With r2SCAN meta-GGA, we obtain for an O atom (bonded to 2 In and 2 Zn; 3.23 Å from the defect) at interstitial H (charge +1; as a hydroxyl; nearest metals In at 2.4 Å, In at 2.4 Å, Ga at 2.4 Å, Zn at 2.6 Å and Zn at 3.2 Å) in In-Ga-Zn oxide (amorphous, 3:1:2 metal atomic ratio) (remark: such values missed their lab check; a learned potential made the glass) a quadrupole coupling C_Q of ¹⁷O of -2.21 MHz and a field-gradient asymmetry η of 0.52.
With HSE06 on r²SCAN geometries, we obtain for an O atom (bonded to 3 In and 1 Zn; 3.18 Å from the defect) at an O vacancy holding one H (charge +1; as H on metal; the missing O was bonded to 2 In and 1 Ga; nearest metals Ga at 1.7 Å, In at 2.4 Å, In at 2.6 Å, In at 3.3 Å and In at 3.6 Å) in In-Ga-Zn oxide (amorphous, 4:1:1 metal atomic ratio) (remark: such values missed their lab check; a learned potential made the glass; the sign means little, as η is near 1) a quadrupole coupling C_Q of ¹⁷O of -3.06 MHz.
Calculations on an O atom (neighbours Ga at 1.83 Å (which has 4 O), Ga at 1.87 Å (5 O), Ga at 1.93 Å (5 O); 2.48 Å from the defect) at an O vacancy holding two H (charge 0; as two H on metals; the missing O was bonded to 3 Ga; nearest metals Ga at 1.9 Å, Ga at 2.1 Å, Ga at 2.6 Å, Ga at 3.0 Å and Ga at 3.4 Å) in a-Ga-Zn-O (cation ratio Ga:Zn = 5:1) with LAK on r²SCAN geometries (remark: such values missed their lab check; a learned potential made the glass) yield a quadrupole coupling C_Q of ¹⁷O of 5.42 MHz and a field-gradient asymmetry η of 0.34.
Calculations on an O atom (bonded to 1 In and 2 Ga; 3.92 Å from the defect) at an O vacancy with one H 2.9 Å away (charge -1; as H on metal; the missing O was bonded to 2 In and 2 Ga; the metals nearest to the vacant site are Zn at 0.9 Å, In at 2.2 Å, In at 2.4 Å, Ga at 2.6 Å and Zn at 3.4 Å) in amorphous In-Ga-Zn oxide (In:Ga:Zn = 2:3:1) with r2SCAN meta-GGA (remark: such values missed their lab check; a learned potential made the glass; metals trap two of the electrons, and in HSE06 such forms are almost never as stable as charge +1) yield a quadrupole coupling C_Q of ¹⁷O of 4.54 MHz and a field-gradient asymmetry η of 0.27.
Calculations on an O atom (bonded to 4 In; 2.30 Å from the defect) at an O vacancy (charge +2; the missing O was bonded to 4 In; nearest metals In at 2.1 Å, In at 2.1 Å, In at 2.6 Å, In at 3.0 Å and In at 3.5 Å) in amorphous In2O3 with LAK on r²SCAN geometries (remark: such values missed their lab check; a learned potential made the glass) yield a quadrupole coupling C_Q of ¹⁷O of 2.87 MHz.
Calculations on an O atom (bonded to 3 Ga; 2.89 Å from the defect) at an O vacancy holding two H (charge +2; as one H on metal and a hydroxyl; the missing O was bonded to 1 In and 2 Ga; nearest metals Ga at 1.8 Å, Ga at 1.9 Å, In at 2.3 Å, Ga at 3.1 Å and Ga at 3.3 Å) in a-In-Ga-O (cation ratio In:Ga = 1:5) with r2SCAN meta-GGA (remark: such values missed their lab check; a learned potential made the glass) yield a quadrupole coupling C_Q of ¹⁷O of 5.67 MHz and a field-gradient asymmetry η of 0.17.
Calculations on an O atom (bonded to 1 Ga and 2 Zn; 2.58 Å from the defect) at an O vacancy holding one H (charge -1; as H on metal; the missing O was bonded to 1 In and 3 Zn; nearest metals Zn at 1.7 Å, In at 1.8 Å, Zn at 2.2 Å, Zn at 2.5 Å and Zn at 3.5 Å) in amorphous In-Ga-Zn oxide (In:Ga:Zn = 1:1:2) with LAK on r²SCAN geometries (remark: such values missed their lab check; a learned potential made the glass; it may ionize in a larger cell; metals trap two of the electrons, and in HSE06 such forms are almost never as stable as charge +1) yield a quadrupole coupling C_Q of ¹⁷O of 4.47 MHz.
With HSE06 on r²SCAN geometries, we obtain for an O atom (bonded to 1 Ga and 3 Zn; to 2 Ga and 3 Zn without the defect; 2.33 Å from the defect) at an O vacancy holding one H (charge +1; as H on metal; the missing O was bonded to 2 Ga and 2 Zn; nearest metals Zn at 1.9 Å, Ga at 1.9 Å, Zn at 2.4 Å, Ga at 2.4 Å and Zn at 3.4 Å) in amorphous Ga-Zn oxide (Ga:Zn = 2:1) (remark: such values missed their lab check; a learned potential made the glass) a quadrupole coupling C_Q of ¹⁷O of -3.32 MHz.
Calculations on an O atom (bonded to 3 Zn; to 4 Zn without the defect; 2.98 Å from the defect) at interstitial H (charge -1; as H on metal; nearest metals Zn at 1.6 Å, Zn at 1.7 Å, Zn at 2.4 Å, Zn at 2.5 Å and In at 3.1 Å) in a-In-Zn-O (cation ratio In:Zn = 1:5) with HSE06 on r²SCAN geometries (remark: such values missed their lab check; a learned potential made the glass; usually not the lowest form at this charge) yield a quadrupole coupling C_Q of ¹⁷O of -4.13 MHz.
Calculations on an O atom (bonded to 4 Zn; 2.63 Å from the defect) at an O vacancy holding one H (charge +1; as H on metal; the missing O was bonded to 2 In and 2 Zn; nearest metals Zn at 1.7 Å, In at 2.0 Å, In at 2.6 Å, Zn at 2.8 Å and Zn at 3.0 Å) in In-Ga-Zn oxide (amorphous, 5:1:6 metal atomic ratio) with LAK on r²SCAN geometries (remark: such values missed their lab check; a learned potential made the glass) yield a quadrupole coupling C_Q of ¹⁷O of -2.12 MHz.
With LAK on r²SCAN geometries, we obtain for an O atom (bonded to 3 In at 2.08 to 2.16 Å) in a-In-Zn-O (cation ratio In:Zn = 1:2) (quenched structure 5, no defects) (remark: such values missed their lab check; a learned potential made the glass) a quadrupole coupling C_Q of ¹⁷O of 4.54 MHz.
With LAK on r²SCAN geometries, we obtain for an O atom (bonded to 4 In at 2.18 to 2.29 Å) in a-In-Zn-O (cation ratio In:Zn = 5:1) (quenched structure 5, no defects) (remark: such values missed their lab check; a learned potential made the glass; the sign means little, as η is near 1) a quadrupole coupling C_Q of ¹⁷O of -1.98 MHz.